Crystal  Symmetry  Functional  Remark  Magnetic moment [μB per atom]
orthorhombic Ag$_{3}$NiF$_{6}$  Pmma, no. 51  r2SCAN+U  -  0.0
RaCa(CO3)F2  P63/mmc  r²SCAN  -  0.0
orthorhombic Gd$_{2}$Pt$_{2}$Zn  Cmmm, no. 65  r²SCAN  -  0.0
orthorhombic CsYSiS$_{4}$  P2$_{1}$2$_{1}$2$_{1}$, no. 19  HSEsol  -  0.0
CaAuGa  Pnma  r²SCAN  -  0.0
rhombohedral BiInO$_{3}$ (bismuth indate)  R$\bar{3}$, no. 148  r²SCAN  -  0.0
orthorhombic LaCrOS$_{2}$  Pnma, no. 62  GGA-PBE  -  0.6
Ba4Co2S4I5  I4/m  r2SCAN+rVV10  the magnetic order is undecided  0.1
Pb4SnTeS4  R3m  r2SCAN+rVV10  -  0.0
tetragonal Ni$_{2}$(AsO$_{4}$)F  I4$_{1}$/amd, no. 141  PBE+U  -  0.0
WBI2Cl4  Pmma  r2SCAN+U+rVV10  -  0.0
monoclinic Mn$_{4}$B$_{3}$  C2/c, no. 15  GGA-PBE  -  0.1